First-principles data

| Compound | Symmetry | Case | Method | Remark | Result |
|---|---|---|---|---|---|
| In2Ga2P3As | Amm2 | Ti substituting for In, 1 in 8 | PET-OMat-S (machine-learned potential) | - | substitution energy -0.18 eV |
| CaMgAgGa intermetallic | F-43m, #216 | (110) facet, thickness t = 4.9 Å | vdW-DF3-opt2 | doubtful: it includes the strain energy of another functional's geometry | surface energy 0.75 J/m2 |
| indium chromium sulfide (InCrS3) | - | atomically thin sheet | LDA+U | - | electron affinity 5.59 eV |
| ZrPtSe2Te2 | P3m1, #156 | P-for-Se substitution (next to 3 Zr), 1/8 substitution | vdW-DF-C09 | doubtful: it includes the strain energy of another functional's geometry | substitution energy 1.17 eV |
| lanthanum nickel oxide (La4Ni3O8) | I4/mmm, #139 | As-for-O substitution (site 1 of 3), 1/16 substitution | PBEsol | doubtful: the cells may differ in a second way, such as a distortion that only some of them made, so their differences needn't come from the stated change | density of states within about 0.4 eV of the Fermi level 0.421 states/eV per atom; spin polarisation near the Fermi level -25.50 %; net spin moment of the cell 1.796 μB; largest spin moment on one atom 0.758 μB |
| scandium indium sulfide (Sc6InS4) | P21/m, #11 | neutral Sc interstitial, supercell size: 44 atoms, reference: pure elements | r2SCAN | - | formation energy 3.69 eV |
| La2Cu3ZnAl4 | P-4m2 | neutral Zn-on-Cu antisite (4-fold site), 30-atom cell | r2SCAN | - | mean outward shift of the defect site's first shell of neighbours 0.069 Å; largest shift of a host atom 0.070 Å |
| Co2PdNi | P-6m2 | neutral Ni-on-Pd antisite, 36-atom cell, from the pure elements | SevenNet-l3i5 (machine-learned potential) | - | formation energy -0.55 eV |
| Sr2AlNbO6 | Fm-3m | Se substituting for Al, 1 in 4 | PBEsol | - | substitution energy 9.33 eV |
| HT-TiPtGe | - | (010) facet, thickness t = 3.9 Å | r²SCAN+SOC | - | work function 4.50 eV |
| GaAlNSb | Cc, #9 | (010) facet, thickness t = 11.2 Å | HISS+SOC | - | electron affinity 3.45 eV |
| lead aluminum oxide (PbAl2O4) | Ama2, #40 | - | SCAN | doubtful: it includes the strain energy of another functional's geometry | formation energy -2.80 eV/atom |